Q: What does r2SCAN+rVV10 shifted to the HSE06 gap give for orthorhombic Tl₃PS₄ (space group Pnma)?
A: The calculated absorption onset relative to the band gap is 0.36 eV, the photon energy hν at the 10 per micron onset of direct absorption is 3.23 eV, the α at 589 nm (direct transitions only) is 0.00 per μm and the ideal PCE at 0.5 μm absorber thickness (direct transitions only) is 4.9 %.

Task: estimate the r2SCAN+rVV10 result for monoclinic LiMnP₂S₆ (space group C2/c).
Answer: largest local spin moment inside an integration sphere 3.69 Bohr magnetons

Task: estimate the r2SCAN+U result for monoclinic CaMnF₆ (space group C2/m).
Answer: convex hull distance ΔE_hull 6 meV atom⁻¹ and theoretical density 2.86 g/cm3
Measurements on CaMnF6 (LiSbF6 type, R-3) find a density of 3.07 g/cm³ (powder, X-ray density).

Q: What does r2SCAN+rVV10 give for orthorhombic CuBi (space group Pmma)?
A: The elastic constant C44 is 2.2 GPa, the elastic constant C55 is 7.8 GPa and the elastic constant C66 is 45.9 GPa.